Computed values

1. hexagonal Hf<sub>6</sub>CuGa<sub>2</sub> (P-62m), silicon replacing gallium (Si<sub>Ga</sub>), 1/6 substitution: PET-OMat-S (machine-learned potential) energy of substitution -0.77 eV
2. orthorhombic IrCoNiAl<sub>3</sub> (Amm2), (010) slab, film thickness 6.2 Å: r2SCAN work function φ 4.84 eV